{"formula": "C24H22Cl2N4O6", "sg": "P-1, triclinic", "xc": "r2SCAN+rVV10", "mean Bader basin volume V_Bader of C [Å³]": 9.1, "mean Bader basin volume V_Bader of H [Å³]": 5.5, "mean Bader basin volume V_Bader of O [Å³]": 14.9, "mean Bader basin volume V_Bader of N [Å³]": 13.0, "mean Bader basin volume V_Bader of Cl [Å³]": 28.7}